Formula, Symmetry, System, Theory, Remark, Result
AlN2Ti, #141, "Pd diffusion via vacancies, ordered alloy, substitutional on the N site, paired with a N vacancy", RPBE on r²SCAN geometries, not checked against measurements, "Eb(solute–vacancy), with Eb > 0 for attraction 0.95 eV"
cubic Sc2O3, Ia-3, "vacancy of Sc, on the Sc site with 6 O neighbours at a mean 2.12 Å, net spin 1 μB at charge 0 and 0 μB at charge -1", HISS + one-dimensional multiphonon theory with HSE06 coupling, "one charge is never the lowest (negative U); from an extrapolated curve; near or past the s-wave limit, so it only shows fast capture; such values missed their lab check badly, and real capture can be far faster", "hole-capture cross section of the -1 charge state at 300 K, direct multiphonon process 5.1e-15 cm²"
(CH3)3CNH2 adsorbed on Ru(0001) precovered with 1.9 chd per nm², -, "1.59 nm² cell, chd: 1,3-cyclohexadiene", rev-vdW-DF2, -, net charge of the adsorbed species by Bader analysis 0.06 e; ΔΦ_ads -0.32 eV; highest-frequency harmonic mode of the adsorbate 3316 cm⁻¹
amorphous phase of In-Ga-Zn-O with 2:3:1 cation stoichiometry, -, "O atom (neighbours Ga at 1.89 Å (which has 4 O), Ga at 1.97 Å (4 O), In at 2.20 Å (5 O); 1.97 Å from the defect) at an O vacancy (charge +2; the missing O was bonded to 1 In and 2 Ga; nearest metals Ga at 2.0 Å, In at 2.0 Å, Ga at 3.0 Å, Ga at 3.1 Å and Ga at 3.5 Å)", LAK on r²SCAN geometries, "such values missed their lab check; a learned potential made the glass; the sign means little, as η is near 1", oxygen-17 quadrupolar coupling C_Q 5.55 MHz; asymmetry parameter η of the electric field gradient tensor 0.93
O interstitial near the Ge(001) interface with HfO2, -, "1.1 Å into the Ge from interface 1, the upper (001) face of Ge against HfO2, bonded to 2 Ge at charge +2, bonded to 1 Ge + 1 Hf at charge -2", HSE06, one site in one model; this method missed its lab check, "isotropic 73Ge hyperfine splitting constant of the atom bearing the most spin density, in the +1 charge state -202.5 MHz"
Si(100)-2×1 fully terminated by H–Si–Si–H dimers, -, "reaction Si-H* + Zr(MeCp)2Me(OMe) → Si-Zr(MeCp)2(OMe)* + CH4 (ligand exchange on a hydrogen-ended surface), A_cell = 1.18 nm²", transition-state theory on HSE06-D3(BJ)//r²SCAN+rVV10, not checked against measurements; crowded by its periodic images, log10 of the rate constant (s⁻¹) for reaction from the adsorbed state at 100 °C -3.6; log10 of the rate constant (s⁻¹) for reaction from the adsorbed state at 200 °C -0.2; log10 of the rate constant (s⁻¹) for reaction from the adsorbed state at 300 °C 2.1; log10 of the rate constant (s⁻¹) for reaction from the adsorbed state at 400 °C 3.7
Si vacancy near the nitrided SiO2/4H-SiC interfaces on both polar faces, -, "3.2 Å into 4H-SiC from interface 1, Si face (0001) of 4H-SiC against nitrided SiO2", TASK, one site in one model; the defect moves or rebonds away from this site; its rebonding leaves an atom further out short of a bond; a broken-symmetry spin state; the same calculation in HSE06 missed its lab check, "trap energy ET − EV for the +1/0 transition, with EV of 4H-SiC 1.58 eV"
the first transition state in the aqueous cleavage of the Si-N bond of SiF3-N(SiH3)2 (a cluster model of silicon nitride) by acid hydrolysis with H3O⁺, -, "4 further explicit waters, etchant at 1 mol/L, associative path; at this point: Si-O forms", B3LYP-D4/C-PCM, -, internuclear distance of the scissile Si–N bond to the leaving group 1.694 angstrom; abs(ν_imag) 110 cm⁻¹; forming Si–O bond distance 2.248 angstrom; angle between the forming bond and the leaving-group bond 89 °
reaction of adsorbed CH3OH with adsorbed F to give adsorbed CH3O and adsorbed HF on Mo(321) pre-covered with 10.8 F atoms per nm², -, slab cell with a surface area of 1.11 nm², optB88-vdW//rev-vdW-DF2, the same calculation in rev-vdW-DF2 missed its lab check on clean surfaces' barriers, "activation barrier from reactants adsorbed at infinite separation 0.32 eV; Ea of the reverse step, with the products adsorbed apart as the reference 0.45 eV"
amorphous In-Ga-Zn oxide (In:Ga:Zn = 3:2:1), -, "O atom (neighbours In at 2.02 Å (which has 4 O), In at 2.07 Å (5 O), In at 2.19 Å (5 O); 2.58 Å from the defect) at an O vacancy (charge +2; the missing O was bonded to 4 In; nearest metals In at 2.3 Å, In at 2.5 Å, In at 2.6 Å, In at 2.9 Å and In at 3.2 Å), 1 eV broadening, energy scale calibrated to ZnO's measured peak", LAK with a full core hole on r²SCAN geometries, such values missed their lab check; a learned potential made the glass, "onset energy of the oxygen K-edge NEXAFS spectrum at the 0.25 Mb level 530.30 eV; centre of gravity of the oxygen K-edge X-ray absorption spectrum over 528–548 eV 538.07 eV; photon energy of the 1st of 4 absorption maxima at the oxygen K edge 532.2 eV; absorption peak position E_peak at the O K edge (peak 2 of 4) 536.2 eV; E_peak (O K-edge absorption, peak 3 of 4) 538.8 eV; oxygen K-edge absorption peak energy (4th of 4 peaks) 540.7 eV"
Al4AsSb3, #215, "Al-site Mn (Mn_Al), ordered phase of the alloy", DD-RSH-CAM, not converged with the cell's size; this method missed its lab check on levels, "E_ZPL (electron capture, initial charge 0) 1.32 eV; reorganisation energy λ for electron capture by a centre of charge 0 0.16 eV; avg. phonon energy (e⁻ capture at q = 0) 28 meV; lower-bound estimate of the Huang–Rhys parameter S for electron trapping in charge state 0 5.7; classical nonradiative multiphonon (NMP) barrier for electron capture in charge state 0 2.07 eV; free-to-bound emission peak (radiative electron capture, initial q = 0) 1.16 eV"
amorphous In-Ga-O with In:Ga = 1:1, -, "O atom (bonded to 2 In and 1 Ga; 3.83 Å from the defect) at an O vacancy holding one H (charge +1; as H on metal; the missing O was bonded to 1 In and 2 Ga; nearest metals Ga at 1.9 Å, In at 2.3 Å, Ga at 2.8 Å, In at 3.5 Å and In at 3.6 Å)", HSE06 on r²SCAN geometries, such values missed their lab check; a learned potential made the glass, oxygen-17 quadrupolar coupling C_Q 5.20 MHz
gaseous WO(NMe2), -, name: (dimethylamido)oxotungsten, binary-encounter-Bethe (BEB) theory on Hartree-Fock orbitals with an ωB97M-V threshold, not checked against measurements, Maxwellian EII rate coefficient at kT_e = 2 eV 4.9e-16 m³/s; Maxwellian EII rate coefficient at kT_e = 3 eV 3.2e-15 m³/s; Maxwellian EII rate coefficient at kT_e = 5 eV 1.9e-14 m³/s
bare zinc-blende ZnS(110), -, "Hf atom (bonded to 4 Cl, and to 2 S and Zn of the surface) of intact adsorbed HfCl4, at a coverage of 0.82/nm²", HSE06 ΔSCF on r²SCAN+rVV10 geometries, "its lab check passed, but had no case like this; its calibration, in a metal, may not carry over; less sure, as electrons probably drifted into a level that the hole pulls down; less sure for a transition metal in a compound", "Hf 4f7/2 core-level binding energy (CLBE, from the surface's pre-adsorption vacuum level, aligned to one measured peak) 22.80 eV"
amorphous SiO2 with an areal OH density of 4.1 groups/nm², -, "reaction O-H* + O-NbF4* → (O)2NbF3* + HF (later ligand exchange; following O-H* + NbF5 → O-NbF4* + HF; the grafted Nb is bonded to one O and one OH of the surface), in-plane supercell area 1.45 nm²", r²SCAN+rVV10, one patch of a glass that a learned potential made; the saddle may be that of another motion, ΔE_ZPE of activation -0.04 eV
hafnium silicate (HfSiO4), #141, "complex of a missing O atom and Hf-site Y (v_O–Y_Hf), charge 0, spin 1/2, about Cs symmetry, nucleus: O with 1 Si at 1.63 Å and 2 Hf at 2.11 to 2.31 Å, 3.29 Å from the atom with the most spin, mean of 2 alike", r²SCAN on HSE06 geometries, this charge is never the stable one, Voronoi atomic spin population ρ 0.019 electrons
ferroelectric lithium niobate, -, Nb-site Gd (Gd_Nb), r²SCAN, -, Bader charge on Gd for defect charge state q = +4 2.25 e; Bader charge on Gd for defect charge state q = +2 2.21 e; Bader charge on Gd for defect charge state q = -2 2.19 e
the gas-phase reaction HfEt(OMe)3 → Hf(OMe)3 + Et, -, -, a collision-limit estimate on ωB97M-V//PBE0-D3(BJ), not checked against measurements, log10 of the upper-bound first-order rate constant (s⁻¹) in the high-pressure limit at 200 °C -13.2; log10 of the upper-bound first-order rate constant (s⁻¹) in the high-pressure limit at 300 °C -7.4; log10 of the upper-bound first-order rate constant (s⁻¹) in the high-pressure limit at 400 °C -3.3
a 2-atom Rh cluster on bare hexagonal La2O3(0001), -, "lowest form found, unreacted with the surface", HSE06+D3(BJ)//r²SCAN+rVV10, the same calculation in r2SCAN+rVV10 missed its lab check, energy released per atom when isolated adatoms aggregate into the cluster (positive if exothermic) 0.37 eV; detachment energy of one atom to an isolated adatom 0.73 eV; binding energy per atom relative to free atoms (positive = bound) 2.51 eV
amorphous In-Zn-O with In:Zn = 1:3, -, "In atom (bonded to 5 O; to 6 O without the defect; 2.69 Å from the defect) at an O vacancy holding two H (charge 0; as two H on metals; the missing O was bonded to 3 In and 1 Zn; nearest metals In at 1.7 Å, Zn at 2.3 Å, In at 2.4 Å, In at 2.7 Å and In at 3.6 Å)", r²SCAN, "such values missed their lab check, which had only other elements; a learned potential made the glass", QCC C_Q for In-115 -236 MHz; asymmetry parameter η of the electric field gradient tensor 0.64
gaseous Mn(C5H5)(C3H2F2)(CO)2 (C3H2F2 has SMILES C=C=C(F)F), -, "from the crystal with space group P-1, 2 formula units per primitive cell", rev-vdW-DF2, -, total dipole moment 4.48 D; lowest harmonic wavenumber 27 cm⁻¹; d_avg(Mn–C) 2.042 angstrom
amorphous Ga-Zn-O with Ga:Zn = 5:1, -, "O atom (neighbours Ga at 1.82 Å (which has 5 O), Zn at 1.89 Å (4 O), Zn at 1.99 Å (3 O); 2.48 Å from the defect) at an O vacancy (charge 0; the missing O was bonded to 2 Ga and 2 Zn; nearest metals Zn at 1.6 Å, Ga at 1.6 Å, Zn at 2.2 Å, Ga at 2.3 Å and Ga at 3.2 Å), broadening of 1 eV, energy axis shifted so the ZnO peak matches experiment", r²SCAN with a full core hole, such values missed their lab check; a learned potential made the glass, "onset energy of the oxygen K-edge NEXAFS spectrum at the 0.25 Mb level 532.14 eV; centre of gravity of the oxygen K-edge X-ray absorption spectrum over 528–548 eV 538.74 eV; photon energy of the 1st of 3 absorption maxima at the oxygen K edge 536.1 eV; absorption peak position E_peak at the O K edge (peak 2 of 3) 542.0 eV; E_peak (O K-edge absorption, peak 3 of 3) 545.1 eV"
gallium nitride (GaN), -, "complex of Ga-site Sn and Ga-site Fe (Sn_Ga–Fe_Ga), charge 0, spin 2, about Cs symmetry, nucleus: Sn with 4 N at 2.00 to 2.07 Å, part of the defect, 3.25 Å from the atom with the most spin", r²SCAN on HSE06 geometries, -, Voronoi atomic spin population ρ -0.001 electrons
amorphous Ga-Zn-O with Ga:Zn = 2:1, -, "O atom (bonded to 2 Ga and 1 Zn; 2.60 Å from the defect) at interstitial H (charge -1; as a hydroxyl; nearest metals Ga at 2.4 Å, Ga at 2.6 Å, Ga at 2.9 Å, Zn at 3.0 Å and Ga at 3.1 Å)", r²SCAN, such values missed their lab check; a learned potential made the glass; metals trap two of the electrons, oxygen-17 quadrupolar coupling C_Q 5.14 MHz; asymmetry parameter η of the electric field gradient tensor 0.56
reaction Rh(acac)(cod)* → Rh(acac)* + cod* on Rh(111) precovered with 5.1 H per nm², -, "1.57 nm² cell, acac: acetylacetonate, cod: 1,5-cyclooctadiene", rev-vdW-DF2, "this method missed its lab check on clean surfaces' barriers; the clean surface's value is doubtful; only an estimate, as no saddle converged; it binds differently on the clean surface", "TS energy shift, covered minus clean surface, gas-referenced 0.48 eV"
amorphous Ga2O3 (a-Ga2O3), -, "Ga atom (neighbours O at 1.89, 1.90, 1.91, 1.92 and 1.99 Å; nearest metal Ga at 2.76 Å; 4.85 Å from the defect) at an O vacancy holding one H (charge 0; as H on metal; the missing O was bonded to 3 Ga; nearest metals Ga at 2.0 Å, Ga at 2.1 Å, Ga at 2.1 Å, Ga at 3.0 Å and Ga at 3.2 Å)", LAK on r²SCAN geometries, a learned potential made the glass; this form is never the stable one in HSE06, s-like net spin within the atom's PAW radius 0.001 electrons; p-projected spin density integrated over the atomic PAW sphere 0.002 electrons; net spin of d character in the atom's projector augmented-wave sphere 0.005 electrons
amorphous In-Ga-O with In:Ga = 2:1, -, "In atom (bonded to 5 O; 3.38 Å from the defect) at interstitial H (charge +1; as a hydroxyl; nearest metals Ga at 2.5 Å, In at 2.7 Å, In at 2.8 Å, Ga at 3.1 Å and In at 3.1 Å)", r²SCAN, "not checked against measurements; a learned potential made the glass; includes a lasting rearrangement of the glass; without the cell's charged background, about 0.2 eV higher per unit of positive charge; with the core hole its sign may differ", "initial-state In 1s core-level shift (CLS) from the mean In binding energy in the defect-free film -0.01 eV; initial-state contribution to the In 1s binding energy shift, referenced to the same atom with no defect present 0.05 eV"
"TiN(111), with a full layer of NH in the places of the next N", -, "intact adsorbed BF3, coverage 1.08 per nm²", r²SCAN on r²SCAN+rVV10 geometries, an idealized termination, Φ_(surface+adsorbate) 4.37 eV
"clean strained-Si (001) surface (2×1, +1.5% in-plane strain)", -, "neutral N atom on Si's site, in-plane supercell area 2.44 nm²", rev-vdW-DF2//r²SCAN+rVV10, r2SCAN+rVV10 missed its lab check; includes a rearrangement of the surface, "segregation energy to the first (top) atomic layer from the 9th (negative = energetically favored) -2.25 eV; ΔE(9→3) between dimer rows, negative when favorable 0.22 eV; ΔE(9→3) under a dimer row, negative when favorable -1.45 eV; E_seg(9→4), inter-row site, negative = favourable 0.05 eV; E_seg(9→4), site below a dimer row, negative = favourable -1.56 eV; E_seg(9→6), negative = favourable -0.11 eV"
reaction AlH2(iPr-amd)* → AlH(iPr-amd)* + H* on Al/Cu-terminated θ-CuAl2(101), -, "iPr-amd: N,N'-diisopropylacetamidinate", harmonic transition-state theory on RPBE//rev-vdW-DF2, "the reactant is unbound in this method, so this means little", "200 °C forward rate constant, log10(k/s⁻¹) 11.0; 300 °C forward rate constant, log10(k/s⁻¹) 11.4; 400 °C forward rate constant, log10(k/s⁻¹) 11.8"
Janus monolayer Si2SSe of SnS type with Si–S in the top sublayer and Si–Se in the bottom sublayer, -, "undisplaced configuration, polar-phase lattice constants", HSE06 on r²SCAN+rVV10 geometries, not checked against measurements, energy relative to the polar phase 1331.33 meV per 4-atom cell
"thermal ALD of MoSi2 on Si-terminated hexagonal MoSi2(10-11) from Mo(N(CH3)2)4, then Si2Cl6, then H2", -, "doses: 10 Pa for 2 s then 100 Pa for 10 s then 100 Pa for 10 s, with 5 s purges", a mean-field microkinetic model on r²SCAN+rVV10//rev-vdW-DF2 (worse than guessing on published processes), "this model missed its lab check; growth from the precursor alone may be false; the model has no sink for the precursor's carbon, so any that stays limits growth; saturation is unsure, as dense layers rebuild the surface; unlimited, CVD-like growth from an endless supply of gas, off the film's composition", net Mo atom uptake per ALD cycle at 300 °C 79000 atoms/nm²; net Si atom uptake per ALD cycle at 300 °C 0.070 atoms/nm²